Simulation summary

Sr7GeN6 (space group Pbcn), Ge on N's site, site 8d at 0.04 0.4 0.36 | r2SCAN with HSE06 band edges (remark: further charges may be stable) | emission width at 300 K (hole capture at charge -1): 0.36 eV
zircon lutetium orthovanadate, H_i | r2SCAN with HSE06 band edges | emission width at 300 K (hole capture at charge 0): 0.72 eV